[PBEsol on r2SCAN geometries] rhodium aluminide (RhAl) (space group Pm-3m, #221), solute Ru atoms, chemical-potential range limited by precipitation of the pure elements or by vacancies forming spontaneously, without other compounds as competing phases (remark: the same calculation in r2SCAN missed its lab check): Rh-rich equilibrium activation enthalpy of diffusion via V_Rh, with its most stable site as the zero of energy = 6.04 eV, equilibrium activation energy Q for diffusion via Rh vacancies in the Al-rich limit, measured from its lowest-energy site = 4.11 eV